{"compound": "SrZnSn5", "space_group": "P3m1", "method": "r²SCAN", "volume per atom [Å³ per atom]": 32.3}
{"compound": "ZrTaV2Se6", "space_group": "P21", "method": "r2SCAN+rVV10", "volume per atom [Å³ per atom]": 20.6}